Calculated properties

PBEsol predicts that a single ruthenium adatom on Cu(100) whose surface layer is a quarter Sb (remark: the same calculation in r2SCAN+rVV10 missed its lab check on metal adatoms; the adatom is metastable, as it's lower once it enters or rearranges the surface; the added element's arrangement is assumed) has an adatom adsorption energy, E_ads = E(slab+atom) − E(slab) − E(atom) of -4.243 eV.
HSE06 on r²SCAN geometries gives an O atom (bonded to 1 In and 3 Zn at 1.99 to 2.16 Å) in amorphous In-Zn oxide (In:Zn = 1:5) (defect-free, quenched sample 1) (remark: such values missed their lab check; a learned potential made the glass) a C_Q(¹⁷O) of 4.13 MHz.
RPBE//rev-vdW-DF2 predicts that the reaction CH3C(O)O* + O* → CH2C(O)O* + OH* on Ru(0001) (remark: the barrier may be too low, as DFT didn't follow the whole path) has an E_a relative to separately adsorbed reactants of 2.02 eV.
harmonic transition-state theory on rev-vdW-DF2 predicts that the reaction SiCl4* → SiCl3* + Cl* on Co(0001) (remark: this method missed its lab check on barriers; DFT didn't follow the whole path) has a log10 of the forward rate coefficient in s⁻¹ at 200 °C of 8.2, a log10 of the forward rate coefficient in s⁻¹ at 300 °C of 9.0, a log10 of the forward rate coefficient in s⁻¹ at 400 °C of 9.6, a common logarithm of the rate constant of the back reaction in s⁻¹ per site, at 300 °C and unit coverages of -6.4 and a log10 γ at 300 °C, γ = reaction probability per gas-surface collision of -3.3.
r2SCAN gives a Ga atom (bonded to 4 O; 2.51 Å from the defect) at interstitial H (charge -1; as H on metal; nearest metals Ga at 1.6 Å, Ga at 2.5 Å, Ga at 2.5 Å, In at 2.9 Å and Ga at 3.2 Å) in non-crystalline In-Ga oxide of metal composition In:Ga = 1:1 (remark: not checked against measurements; a learned potential made the glass; usually not the lowest form at this charge; without the cell's charged background, about 0.2 eV higher per unit of positive charge; with the core hole its sign may differ) a Ga 1s binding energy shift in the initial-state approximation, relative to the Ga mean in the pristine film of 0.14 eV and a Ga 1s binding energy shift in the initial-state approximation, relative to the same atom without the defect of 0.12 eV.
rev-vdW-DF2 predicts that an ordered monolayer of the phosphonic acid C8H19O3P (R-PO(OH)2 → RPO3H* + ½ H2, R = octyl) on pristine (110) facet of Mo (grafting density 4.09 molecules/nm², 2 per simulation cell) (remark: this kind of calculation missed its lab check; such changes were mostly too negative) has a coating-induced work function change of -2.41 eV.
LC-ωPBE-D3(BJ)/SMD//B3LYP-D4 predicts that the aqueous cleavage of the Si-N bond of Si(OPO(OH)2)(OH)2-NHSiH3 (a cluster model of nitride in phosphoric acid) by HF (3 further explicit waters, etchant at 1 mol/L, associative path) (remark: this method missed its lab check) has a Gibbs free energy of association of the separated reactants into the reactant complex at 25 °C of -13.8 kJ/mol, a ΔG‡(TS1) vs. separated reactants (Si–F formation, 25 °C) of 14.0 kJ/mol, a free energy of the adduct intermediate relative to the isolated reactants at 25 °C of -38.5 kJ/mol, a Gibbs free energy of TS2 (Si–N bond cleavage) relative to the separated reactants at 25 °C of -19.1 kJ/mol and a G_rel of the product complex (25 °C, reference: infinitely separated reactants) of -71.3 kJ/mol.
DD-RSH-CAM predicts that interstitial Ni in zinc-blende GaAs (F-43m) has a shortest Ni–As bond length, q = +2 of 2.48 angstrom and a shortest Ni–As bond length, q = +1 of 2.40 angstrom.
RPBE-D3//r²SCAN+rVV10 predicts that O₃(ads) on Si₀.₅Ge₀.₅(100)-(2×1)-H, with two H per dimer, one on each atom (molecular adsorption, coverage 0.82 nm⁻²) (remark: not checked against measurements; one random arrangement of the alloy; at best metastable, as a reacted form is lower in r2SCAN+rVV10; a bond of the surface opens) has an adsorption energy, negative when adsorption is favourable of -2.45 eV.
PBE0-D3(BJ)/SMD//B3LYP-D4 with 12 explicit outer waters gives the reaction of [Ni(H₂O)₆]²⁺ with C₆H₅O₃⁻ in water to give [Ni(C₆H₅O₃)(H₂O)₄]⁺ and 2 H₂O (ligand, in any protonation state: maltolate) (remark: the same calculation in ωB97M-V/SMD missed its lab check; the method's mean absolute error on like measurements is 2.2 log units) a log10 of the stability constant at 25 °C of 10.4.
ωB97X-D3(BJ) gives gaseous RuCpH(CO)2⁻ (doublet, anion of: dicarbonyl(cyclopentadienyl)hydridoruthenium) (remark: the ion is at best metastable) a ZPE of 2.937 eV.
r²SCAN+rVV10 gives a free-standing (110) film of 8 cation layers cut from polar orthorhombic (Pca21) Hf0.5Zr0.5O2 (polar axis c, Hf and Zr in alternate planes, with 1 H2O taken up on each face per 37 Å² cell) (remark: not checked against measurements) a longitudinal surface stress along the 5.06 Å edge of the surface cell (negative if compressive) of -1.72 N/m, a τ_⊥ (surface stress normal to the 5.06 Å cell edge, tension positive) of 0.85 N/m and an absolute off-diagonal component of the surface stress tensor, with one axis along the 5.06 Å cell edge of 0.01 N/m.
r²SCAN+rVV10 gives O/RuAl(110) with 16.0 O atoms nm⁻² adsorbed on the originally clean surface (1.00 nm² supercell) (remark: a rebuilt layer, which a real surface needn't reach; from a provisional projection; r2SCAN+rVV10's magnetism here may be an artefact) a mean oxygen–aluminum ICOHP for added oxygen that is 3-fold coordinated by aluminum and sits over 0.6 Å below at least one of those atoms of -5.45 eV and a mean ICOBI per O–Al bond for added O coordinated to 3 Al and lying more than 0.6 Å below at least one of them of 0.51.
r2SCAN gives an O atom (neighbours Ga at 1.92 Å (which has 4 O), Zn at 2.16 Å (5 O), In at 2.24 Å (6 O), In at 2.28 Å (6 O); 2.48 Å from the defect) at interstitial H (charge 0; as H on metal; nearest metals Zn at 1.7 Å, In at 2.7 Å, In at 2.9 Å, Zn at 2.9 Å and In at 3.5 Å) in amorphous In-Ga-Zn oxide (In:Ga:Zn = 5:1:3) (remark: a learned potential made the glass; the structure isn't a minimum in HSE06; this form is never the stable one in HSE06) a contact hyperfine parameter for O-17 of -44.6 MHz, a principal ¹⁷O HFCC (smallest in magnitude) of -30.3 MHz, an intermediate-magnitude principal component of the oxygen-17 hyperfine interaction of -30.5 MHz and a ¹⁷O hyperfine principal value (largest in magnitude) of -72.9 MHz.
PBE0-D3(BJ)/SMD//B3LYP-D4 gives the aqueous Ge(OH)F₂-OGe(OH)₃ + H₃PO₄ reaction (Ge–O cleavage, GeO₂ cluster model) (with 3 extra explicit water molecules and 1 M etchant, via an associative route) (remark: this method missed its lab check) a Gibbs free energy of association of the separated reactants into the reactant complex at 25 °C of -2.9 kJ/mol, a ΔG‡(TS1) vs. separated reactants (Ge–O formation, 25 °C) of 8.5 kJ/mol, a Gibbs energy change from the separated reactants to the first intermediate (adduct) at 25 °C of -12.9 kJ/mol, a free energy of the second transition state (formation of the Ge–O bond) relative to the isolated reactants at 25 °C of 6.8 kJ/mol, a Gibbs energy ΔG of the 2nd intermediate (addition complex) relative to the infinitely separated reactants at 25 °C of -6.2 kJ/mol and a G(TS3, H transfer) − G(isolated reactants) at 25 °C of 4.6 kJ/mol.
r²SCAN-D4/SMD//B3LYP-D4 with no outer waters gives the aqueous conversion of [Fe(NH3)5(H2O)]³⁺ (octahedral, doublet) to [Fe(NH3)5(H2O)]³⁺ (octahedral, sextet) (remark: not checked against measurements) a standard ΔG at 25 °C of 1.2 kJ/mol.
ωB97M-V with measured sublimation enthalpies and rev-vdW-DF2's formation energy of the solid gives the reaction TaCp(CO)4(g) + 3/2 [AlCl3]2(g) + 5 H2(g) → Al3Ta(s) + CpH(g) + 4 CO(g) + 9 HCl(g) (remark: this method missed its lab check) an enthalpy change of the reaction at 298 K of 12.27 eV.
B2GP-PLYP-D3(BJ)//ωB97X-D3(BJ) predicts that the gas-phase dissociative electron attachment e⁻ + SbH2(OEt) → SbH(OEt)⁻ + H (remark: not checked against measurements) has a 0 K thermochemical threshold energy of 1.48 eV.
r²SCAN + Boltzmann transport with electron-phonon scattering predicts that Zr3O (R-3c) (remark: this method missed its lab check on Hall coefficients for a constant mean free path; so anisotropic that a polycrystal's value can lie far from the mean) has an ordinary Hall coefficient for B ∥ a and ω_cτ ≪ 1 at 295 K (R_H < 0 for electrons) of -7.04 ×10⁻¹⁰ m³/C, an ordinary weak-field Hall coefficient at 295 K with the field along the c axis (negative for electron-like carriers) of 1.79 ×10⁻¹⁰ m³/C, an orientationally averaged weak-field ordinary Hall coefficient at 295 K of -4.10 ×10⁻¹⁰ m³/C and a 295 K Hall mobility calculated from directional means (phonon scattering only) of 7.3 cm²/(V s).
r²SCAN on r²SCAN+rVV10 geometries gives a C atom (in CH3O; bonded to 3 H and O, and to La of the surface) of reacted MeOH (split into CH3O (on La) and H (on La and O)) on unfunctionalized (0001) face of hexagonal La₂O₃ (surface coverage 0.83 nm⁻²) (remark: other products may be lower; a little less sure, as it converged slowly) a QTAIM charge of C in the presence of the core hole, including the hole's charge of -0.56 e and an extra electrons in the adsorbate's Bader volumes with the core hole relative to the ground state (overestimate of charge transfer) of 0.18.
PBE0-D3(BJ)//ωB97X-D3(BJ) gives the gas-phase ion-pair formation e⁻ + PHEt → PEt⁺ + H⁻ + e⁻ (remark: not checked against measurements) a 0 K thermochemical threshold energy of 10.60 eV.
r²SCAN+rVV10 gives the reaction Si-N + NH3 → Si-NH2 + H-N of one molecule with one Si-N bond in amorphous SiN:H containing 20 at.% hydrogen (modeled as Si₄₄N₆₂H₂₆) (at one 1.79 Å bond picked for a low transition state and for a low product, with the attacked Si bonded to 1 H and 3 N, and the leaving N to 1 H and 2 Si at angles of 109° and 136° to the bond) (remark: not checked against measurements; the glass is a bond-switching model; includes a lasting rearrangement of the glass) a reactant complex energy with respect to the isolated molecule and the empty glass of -0.51 eV.
LAK on r²SCAN geometries gives a Ga atom (bonded to 4 O; 3.85 Å from the defect) at interstitial H (charge -1; as a hydroxyl; nearest metals Ga at 2.3 Å, Zn at 2.6 Å, Ga at 2.7 Å, Ga at 3.0 Å and In at 3.6 Å) in InGaZnO₄ (amorphous, low density, 5.24 g/cm³) (remark: such values missed their lab check; a learned potential made the glass; metals trap two of the electrons, and in HSE06 such forms are almost never as stable as charge +1) a C_Q(⁷¹Ga) of -12.5 MHz.
r2SCAN gives cubic Si (Fd3̄m) (pulled along [111] under a steady isostatic pressure of 4 GPa, otherwise free to deform, stress and strain zeroed after pressurization) a d(Si–Si) (most elongated Si–Si bond, tensile strain ε = 0%) of 2.326 angstrom, a d(Si–Si) (most elongated Si–Si bond, tensile strain ε = 1%) of 2.339 angstrom, a d(Si–Si) (most elongated Si–Si bond, tensile strain ε = 2.5%) of 2.360 angstrom, a d(Si–Si) (most elongated Si–Si bond, tensile strain ε = 5%) of 2.399 angstrom, a d(Si–Si) (most elongated Si–Si bond, tensile strain ε = 7.5%) of 2.443 angstrom and a d(Si–Si) (most elongated Si–Si bond, tensile strain ε = 10%) of 2.492 angstrom.
r²SCAN+rVV10 gives t-Hf₀.₅Zr₀.₅O₂:Zn (P42/nmc) with 3.12% Zn on the cation sublattice and 1.56% charge-compensating V_O on the O sublattice (fully relaxed, single Zr₁₆Hf₁₅ZnO₆₃ SQS) an effective CN of O of 3.3 and an average length of bonds to O of 2.138 angstrom.
transition-state theory with Eckart tunneling on ωB97M-V//ωB97X-D3(BJ) predicts that the gas-phase reaction HfI4 + cyclo[CH2SiH2CH2SiH2] → Hf(CH2SiH2CH2SiH2I)I3 (second reactant: a molecular model of a carbosilane ring of two Si; surface modeled: a low-k organosilicate) (remark: not checked against measurements; another of the model's groups binds in the highest saddle, which may lie too low) has a log10 of the ratio of reaction rate to collision rate at 100 °C in the high-pressure limit of -18.8, a log10 of the ratio of reaction rate to collision rate at 200 °C in the high-pressure limit of -16.0, a log10 of the ratio of reaction rate to collision rate at 300 °C in the high-pressure limit of -14.2 and a log10 of the ratio of reaction rate to collision rate at 400 °C in the high-pressure limit of -12.9.
r2SCAN predicts that a Cu substitutional on Y in monoclinic Al₃YN₄ (Cm) (atomically ordered alloy) (remark: the spin is unsure) has an unpaired-spin count for q = +4 of 0.0, an unpaired-spin count for q = 0 of 2, an unpaired-spin count for q = -1 of 1, an unpaired-spin count for q = -2 of 0.0, a Cu site-projected magnetic moment inside the PAW augmentation sphere, defect charge 0 of 0.67 Bohr magnetons and a Cu site-projected magnetic moment inside the PAW augmentation sphere, defect charge -1 of 0.48 Bohr magnetons.
ωB97X-D3(BJ) gives gaseous OsS⁺ (sextet, cation of: osmium monosulfide) (remark: a ground state's spin is unsure) a distance between the osmium and sulfur atoms of 2.086 angstrom.
r2SCAN gives wurtzite Al0.75Sc0.25N with Be on 4.17% of the cation sites and O on 4.17% of the anion sites (stress-free, one quasi-random Al34Sc12Be2N46O2 cell) a v_L along c at constant D of 9.34 km s⁻¹.
transition-state theory on rev-vdW-DF2//r²SCAN+rVV10 gives the reaction O-H* + MoOCl4 → O-MoOCl3* + HCl (first ligand exchange) on hydroxylated monoclinic HfO₂(1̄11) with 2.3 terminal and 2.3 bridging OH/nm² (1.31 nm² supercell) (remark: r2SCAN+rVV10 missed its lab check on barriers; a lower path may exist) a log₁₀ of the first-order rate constant for reaction from the adsorbed state, in s⁻¹, at 100 °C of 5.4, a log₁₀ of the first-order rate constant for reaction from the adsorbed state, in s⁻¹, at 200 °C of 6.9, a log₁₀ of the first-order rate constant for reaction from the adsorbed state, in s⁻¹, at 300 °C of 7.9 and a log₁₀ of the first-order rate constant for reaction from the adsorbed state, in s⁻¹, at 400 °C of 8.6.
HSE06 on r²SCAN+rVV10 geometries gives lead-doped HfO₂ in the polar Pca2_1 phase, Pb on 3.12% of cation sites with compensating V_O on 1.56% of O sites (stress-free, single Hf₃₁PbO₆₃ special quasirandom structure, lowest-barrier path found without constraints for polarization reversal in 32 formula units) a calculated band gap (at the transition state) of 4.31 eV.
r2SCAN gives an O substitutional on N in α-GaN (charge +1, C3v symmetry, local vibrational mode: the highest of 2, 2-fold degenerate, in a phonon gap) (remark: its lab check passed, but had no case like this) a Δω_harm (¹⁶O → ¹⁸O at the defect O) of -21.5 1/cm.